Computed values

According to r2SCAN+rVV10, CuNaTe2 (space group P4/nmm) has a volume of 25.1 Å³/atom.
According to HSE06 hybrid DFT, ordered Sr0.75Ca0.25TiO3 (space group P4/mmm) has a net moment of 0.00 μB/atom.
According to r2SCAN+rVV10, ZnY2S4 (space group Pnma) has a shear modulus of 29 GPa and a Young's modulus of 77 GPa.
At the r2SCAN meta-GGA level, Rb2Au17 (space group R-3m) shows a net moment of 0.00 μB/atom.
At the r2SCAN+rVV10 level, HfSc2N3 (space group P-3m1) shows a bulk modulus of 237 GPa.
According to r2SCAN meta-GGA, Al5O3N3 (space group Pmm2) has a net moment of 0.00 μB/atom.
According to r2SCAN (on a learned potential's structures, which DFT didn't relax again where its forces were small, with any size correction from that potential's own relaxations), BiNa5O5 (space group C2/m) has a migration barrier for O by vacancies along the easiest path of 0.60 eV.
According to r2SCAN meta-GGA, V7Ta3Si6(11-3) surface (space group Cm) has a surface energy of 2.66 J/m2.
According to r2SCAN+rVV10, Cd2MgSeS2 (space group Cc) has an energy of formation of -1.04 eV/atom.
According to the study of doping limits (r2SCAN, against HSE06's band edges), ordered Sr1.25Ca0.75Si (space group Pm) has a n-type doping limit below the conduction-band bottom of -0.56 eV and a p-type doping limit above the valence-band top of -0.10 eV.
At the DFT (PBEsol) level, WSc2C2 (space group C2/c) (face: (1 3 1), rich: C) shows a surface energy of the lowest termination of (131) at the C-rich limit of 1.79 J/m² and a work function of the lowest termination of (131) at the C-rich limit of 3.62 eV.
According to r2SCAN+rVV10, Ti5N2 (space group C2/c) has a net moment of 0.00 μB/atom.
At the r2SCAN meta-GGA level, CoMn2 (space group Imma) shows a bulk modulus of 123 GPa.
According to RPA, on RPBE's structures, the (201) surface of Sc3TiN4 (space group Cmmm) (sites: 1) has an adsorption energy of H in the RPA of 0.44 eV, an adsorption energy of N in the RPA of 1.35 eV and an adsorption energy of H less that of N in the RPA of -0.91 eV.
At the r2SCAN meta-GGA level, ZrAl48Ge11O96 (space group C2/m) shows a net moment of 0.00 μB/atom.
At the r2SCAN meta-GGA level, Al4V2Sc (space group I4/mmm) shows an energy of formation of -0.44 eV/atom.